First-principles data

At the rev-vdW-DF2 level, atomic H adsorbed on Mo(321) precovered with 1.8 C6H6 per nm² (1.67 nm² cell) (remark: this method missed its lab check on clean surfaces; the clean surface's cell may differ in width) shows a shift in adsorption energy vs. the clean surface (positive if weaker) of 0.03 eV.
According to rev-vdW-DF2, H<sub>2</sub>O adsorbed on the (111) face of rhodium already covered with 1.9 cyclopentadienyl ligands per square nanometer (surface cell area 1.57 nm²) (remark: this method missed its lab check on clean surfaces; the clean surface's cell may differ in width; it binds differently on the clean surface) has a shift in adsorption energy vs. the clean surface (positive if weaker) of 0.09 eV.
According to optB88-vdW//rev-vdW-DF2, AlH3(N(CH3)3) adsorbed on Al-terminated θ-CuAl2(001) precovered with 2.2 Me-amd per nm² (1.83 nm² cell, Me-amd: N,N'-dimethylacetamidinate) (remark: the same calculation in rev-vdW-DF2 missed its lab check on clean surfaces; the layer has a lower arrangement that the search missed; the clean surface's cell may differ in width) has a shift in adsorption energy vs. the clean surface (positive if weaker) of 0.47 eV.
At the r2SCAN+rVV10//rev-vdW-DF2 level, Si<sub>3</sub>H<sub>8</sub> on Si-precovered (13.7 nm⁻²), Si-terminated NbSi<sub>2</sub>(10-12) (surface cell area 1.53 nm²) (remark: the same calculation in rev-vdW-DF2 missed its lab check on clean surfaces; an adsorbed state may be short-lived; it may split as it lands; the layer has a lower arrangement that the search missed; it binds differently on the clean surface) shows a shift in adsorption energy vs. the clean surface (positive if weaker) of 1.04 eV.